Simulation summary

BaI2O6 (C2/c), K substitutional on Ba, 1/4 substitution by MS0 (remark: doubtful: it includes the strain energy of another functional's geometry) -> substitutional energy 5.59 eV
NZn3Zr3 (Fd-3m), Ga substitutional on Zn (12-fold site), 1/12 substitution by PET-OMat-S (machine-learned potential) -> substitutional energy -0.50 eV
hexagonal-diamond germanium (P6_3/mmc), Br at a substitutional site, 1/48 substitution by PBEsol -> substitutional energy 1.91 eV
fluorite-type AuIn2, Ti substitutional on In, 1/16 substitution by PBEsol (remark: doubtful) -> substitutional energy 0.38 eV
S4Se6Sn5 (P3m1), In substitutional on Sn (site 4 of 5), 1/15 substitution by LDA (remark: doubtful: it includes the strain energy of another functional's geometry) -> substitutional energy 0.39 eV
A15 niobium-germanium (Pm-3n), vanadium substitutional on Nb, 1/24 substitution by r2SCAN -> substitutional energy 0.16 eV
C4Hf3Mo (P-1), B substitutional on C (next to 5 Hf and 1 Mo), 1/16 substitution by r²SCAN+SOC (remark: doubtful: it includes the strain energy of another functional's geometry) -> substitutional energy 0.77 eV
HgSe2Zn (I-42d), In substitutional on Zn, 1/8 substitution by r²SCAN+D3(BJ) -> substitutional energy 0.87 eV
MoTe4W, Cr substitutional on W in a sheet, 1/6 substitution by PBEsol -> substitutional energy 0.08 eV
beta1-AlCu3 (Fm-3m), Ge substitutional on Al, 1/8 substitution by OFR2 (remark: doubtful: it includes the strain energy of another functional's geometry) -> substitutional energy 0.95 eV
alpha-arsenic telluride, vanadium substitutional on As (6-fold site), 1/12 substitution by SOGGA11 (remark: doubtful: it includes the strain energy of another functional's geometry) -> substitutional energy -1.16 eV
Au3Cu2Zr3 (P-62m), Hf substitutional on Zr, 1/9 substitution by r²SCAN+SOC (remark: doubtful: it includes the strain energy of another functional's geometry) -> substitutional energy 0.09 eV
As2GeLa4 (I-42d), Cu substitutional on Ge, 1/4 substitution by PET-OMAD-S (machine-learned potential) -> substitutional energy 1.39 eV
Y9In3N2 (P-3m1), Sn substituting for In (site 2 of 2), 1 in 6 by PET-OMat-S (machine-learned potential) -> substitutional energy -0.46 eV
Li2SiZn (P-3m1), Al substitutional on Zn, 1/18 substitution by HSE06 (remark: doubtful) -> substitutional energy 0.13 eV
Ga4V2Zr (I4/mmm), Sc substitutional on Zr, 1/4 substitution by HSE06 -> substitutional energy -0.03 eV
trirutile Bi2MgO6, P substitutional on Bi, 1/8 substitution by HSE06 (remark: doubtful: it includes the strain energy of another functional's geometry) -> substitutional energy -2.77 eV
Sr2CuSi2O7 (P-421m), Bi substituting for Cu, 1 in 4 by PET-OMat-S (machine-learned potential) -> substitutional energy -0.75 eV
Pd8V (I4/mmm), Pt substitutional on Pd (next to 10 Pd and 2 V), 1/24 substitution by PBEsol -> substitutional energy -0.21 eV
Ge6Rh7Sc4 (Im-3m), Hf substitutional on Sc, 1/8 substitution by r2SCAN -> substitutional energy 0.38 eV
1T-vanadium diselenide, S substitutional on Se, 1/18 substitution by HSE06+D3(BJ) (remark: doubtful: the cells may differ in a second way, such as a distortion that only some of them made, so their differences needn't come from the stated change) -> substitutional energy -0.86 eV
gamma-iron, Ge at a substitutional site, 1/27 substitution by SevenNet-l3i5 (machine-learned potential) -> substitutional energy -1.19 eV
Nb6IrSn (Pm-3), Ga substituting for Sn, 1 in 4 by LAK (remark: doubtful: it includes the strain energy of another functional's geometry) -> substitutional energy -0.73 eV
Cu2SSe2Si (Cmc2_1), Al substitutional on Si, 1/6 substitution by SOGGA11 -> substitutional energy -1.56 eV